DFT results

compound & symmetry & system & functional & remark & substitution energy [eV] \\
\hline
Cd6S4SeTe & P1, #1 & Ga(Cd) center (next to 3 S and 1 Se), 1 in every 24 substituted & PET-OMAD-S (machine-learned potential) & - & 0.34 \\
IrGe4 & P3121 & Mo substituting for Ge (site 1 of 3), 1 in 24 & DFT-PBEsol & - & 1.15 \\
Pb2Bi2S3Po2 & P-3m1, #164 & Sb(Po) center, 1 in every 8 substituted & optB86b-vdW & doubtful: it includes the strain energy of another functional's geometry & 0.88 \\
stannite Cu2CdSiTe4 & I-42m, #121 & As(Cd) center, 1 in every 4 substituted & DFT-HSE06 & - & 2.42 \\